vacant O site near the interface of SiO₂ on the (001) surface of Si₀.₅Ge₀.₅ strained to Si, 0.9 Å into the Si0.5Ge0.5 from interface 1, total charge 0, reaction: Si-Si + H2O → Si-OH + H-Si | HISS (remark: one path at one site in one model; the bonds that change differ from those named; not checked against measurements) | energy of the transition state relative to the neutral site alone and H2O in the gas: 0.36 eV | energy of the final state relative to the neutral site alone and H2O in the gas: -1.28 eV